Computed values

1. HfNbN2 in P-6m2, +2% uniaxial strain along [11-20], other dimensions held: DFT-PBEsol mean NN distance 2.213 Å, d_min(Nb–first shell) 2.201 Å, distance from niobium to the furthest atom in its first coordination sphere 2.220 Å
2. Ta3AlC2 MAX phase, +2% biaxial strain in the (0001) plane, other dimensions held: DFT-PBE mean NN distance 2.334 Å, d_min(Ta–first shell) 2.214 Å, distance from tantalum to the furthest atom in its first coordination sphere 2.250 Å
3. Ga2Cu in P4/mmm, on the lattice of Al2Cu: DFT-PBE mean NN distance 2.516 Å, mean bond length between the Ga site and its 4 nearest neighbours 2.516 Å
4. InGa3S4 in P3m1, on the lattice of InGa3Se4: r2SCAN+D3(BJ) mean NN distance 2.433 Å, mean bond length between the S site and its 3 nearest neighbours 2.433 Å
5. TaWS3Se in P3m1, +1% biaxial strain in the (0001) plane, other dimensions held: PBE+D3(BJ) mean NN distance 2.465 Å, d_min(Se–first shell) 2.547 Å, distance from selenium to the furthest atom in its first coordination sphere 2.547 Å
6. ZrSnSe4, sheet, +0.8% biaxial strain in its plane: DFT (LDA) mean NN distance 2.674 Å, thickness between the outermost atoms 3.155 Å, d_min(Sn–first shell) 2.685 Å, distance from tin to the furthest atom in its first coordination sphere 2.768 Å
7. alpha-cesium tin triiodide in Pm-3m, +1.6% uniaxial strain along [001], other dimensions held: DFT-r2SCAN mean NN distance 3.390 Å, d_min(I–first shell) 3.121 Å, distance from iodine to the furthest atom in its first coordination sphere 3.171 Å
8. Hf3TiN2 in Amm2, +2.4% uniaxial strain along [001], other dimensions held: DFT-PBEsol mean NN distance 2.174 Å, d_min(N–first shell) 2.112 Å, distance from nitrogen to the furthest atom in its first coordination sphere 2.260 Å
9. hexagonal graphite (carbon), +3% biaxial strain in the (0001) plane, other dimensions held: r2SCAN+rVV10 mean NN distance 1.460 Å, d_min(C–first shell) 1.460 Å, distance from carbon to the furthest atom in its first coordination sphere 1.460 Å
10. Ge3Si3N8 in R3, -3.6% uniaxial strain along [0001], other dimensions held: DFT-PBEsol mean NN distance 1.749 Å, d_min(Ge–first shell) 1.801 Å, distance from germanium to the furthest atom in its first coordination sphere 1.831 Å
11. CdZn3O4 in P3m1, +1.5% biaxial strain in the (0001) plane, other dimensions held: DFT-PBEsol mean NN distance 2.002 Å, d_min(Cd–first shell) 2.156 Å, distance from cadmium to the furthest atom in its first coordination sphere 2.225 Å
12. CoAuC2Se2 in Pc, -1.5% biaxial strain in the (001) plane, other dimensions held: DFT-PBE mean NN distance 1.989 Å, d_min(C–first shell) 1.931 Å, distance from carbon to the furthest atom in its first coordination sphere 2.202 Å
13. Sr2ZrTiO6 in I4/m, +3.6% shear strain between [100] and [001]: DFT-PBEsol mean NN distance 2.091 Å, d_min(O–first shell) 1.954 Å, distance from oxygen to the furthest atom in its first coordination sphere 2.089 Å
14. CuGaSi in P4/nmm, -4.5% biaxial strain in the (001) plane, other dimensions held: DFT-PBE mean NN distance 2.417 Å, d_min(Si–first shell) 2.370 Å, distance from silicon to the furthest atom in its first coordination sphere 2.510 Å
15. MgZn2S2Se in P3m1, +3% biaxial strain in the (0001) plane, other dimensions held: DFT-PBE mean NN distance 2.452 Å, d_min(Mg–first shell) 2.495 Å, distance from magnesium to the furthest atom in its first coordination sphere 2.499 Å
16. Cd4TeO7 in F-43m: DFT (LDA) (remark: doubtful) mean NN distance 1.982 Å, lattice constant a 9.066 Å